Calculations on a surface O atom (bonded to H, and to C of the adsorbate; accepting an H bond from O, donating an H bond to O; 0.7 Å above the adsorbate-free surface's top heavy atom) beside reacted CF2 (turned into CHF2O (with OH from the slab, on Si)) on α-quartz SiO$_{2}$(0001) surface at a geminal hydroxyl coverage of 9.7 nm⁻² (adsorbed at a surface density of 0.70 × 10¹⁴ per cm²) with r²SCAN ΔSCF on r²SCAN+rVV10 geometries (remark: its lab check passed, but had no case like this; other products may be lower) yield an O 1s core ionization energy (relative to the vacuum level of the surface with no adsorbate, calibrated using one experimental peak) of 539.08 eV, an O 1s relative binding energy (substrate line set to zero) of 1.08 eV, an O 1s BE shift from the substrate line (initial-state part only) of 0.60 eV and a final-state contribution to the O 1s core-level shift relative to the substrate peak of 0.48 eV. Calculations on a surface O atom (bonded to Hf, and to Hf of the adsorbate; accepting an H bond from O; level with the adsorbate-free surface's top heavy atom) beside the adsorbed product of the step O-H* + HfCp(NMe2)3 → O-Hf(C5H5)(NMe2)2* + HNMe2 on hydroxylated ($\bar{1}$11) surface of monoclinic HfO$_{2}$ with 2.3 terminal and 2.3 bridging OH groups per nm² (adsorbed at a surface density of 0.76 × 10¹⁴ per cm²) with r²SCAN ΔSCF on r²SCAN+rVV10 geometries (remark: its lab check passed, but had no case like this; the product may have lower forms) yield an O 1s core ionization energy (relative to the vacuum level of the surface with no adsorbate, calibrated using one experimental peak) of 534.75 eV, an O 1s relative binding energy (substrate line set to zero) of -0.46 eV, an O 1s BE shift from the substrate line (initial-state part only) of -0.45 eV and a final-state contribution to the O 1s core-level shift relative to the substrate peak of -0.01 eV.